First-principles data

Compound & Case & Functional & Remark & Result \\
\hline
InGaZnO$_4$ in a low-density amorphous state at 5.24 g/cm³ & In atom (bonded to 4 O; to 5 O without the defect; 3.79 Å from the defect) at an O vacancy holding one H (charge +1; as H on metal; the missing O was bonded to 1 In, 1 Ga and 1 Zn; nearest metals Ga at 1.6 Å, Zn at 2.1 Å, In at 2.5 Å, Zn at 3.0 Å and In at 3.6 Å) & r2SCAN & not checked against measurements; a learned potential made the glass; without the cell's charged background, about 0.2 eV higher per unit of positive charge; with the core hole its sign may differ & initial-state ΔBE(In 1s) vs. the In mean in the defect-free film 0.33 eV; initial-state In 1s core-level binding energy shift relative to the same atom in the defect-free structure 0.31 eV \\
dehydrated a-SiO$_2$ (strained, exposed Si sites, 1.4 free OH nm⁻²) & surface Si atom (bonded to 3 O, and to Br of the adsorbate; 1.5 Å below the adsorbate-free surface's top heavy atom) beside reacted HfBr4 (split into Br3Hf (on O and Si) and Br (on Si)), 0.69 nm⁻² coverage & PBEsol ΔSCF on r²SCAN+rVV10 geometries & its lab check passed, but had no case like this; one small patch, and a learned potential made the glass; the surface is metastable, as it has a lower form; other products may be lower & binding energy E$_b$ of the silicon 2p3/2 level with respect to the vacuum level of the surface without adsorbates (calibrated to one measured line) 109.19 eV; ΔE$_B$(Si 2p3/2) relative to the substrate line 0.61 eV \\